Simulation summary

r²SCAN+D3(BJ) gives ReMo2TaS8 (Pmm2) a directionally averaged hole effective mass (harmonic mean) of 0.734 m_0.

MACE-MPA-0 (machine-learned potential) predicts that Sr2RuSnO6 (I4/m, No. 87) (biaxially strained by +0.8% in the (001) plane) has a strain energy E$_s$ of 1.132 meV per atom and a ⟨σ$_∥$⟩ (tension positive) of 1.684 GPa.